optB86b-vdW gives Pt2Ag in P-3m1 a density of states within about 0.2 eV of the Fermi level of 1.039 states/eV per atom and a mean Fermi velocity of 4.415 10⁵ m/s.
r2SCAN+SOC predicts that the (100) surface of HfPt7 in I4/mmm (3.9 Å film) has a density of states within about 0.2 eV of the Fermi level of 1.065 states/eV per atom.